| formula | case | functional | smallest interatomic distance between non-bonded adsorbate C and surface S atoms [Å] | largest change in C–H bond distance upon adsorption [Å] | largest change in C–O bond distance upon adsorption [Å] | largest change in O–H bond distance upon adsorption [Å] |
|---|---|---|---|---|---|---|
| acetic acid adsorbed on a free monolayer of MoS2 | not dissociated, surface concentration 0.72E14 cm-2 | r2SCAN+rVV10 | 3.22 | 0.007 | -0.003 | 0.002 |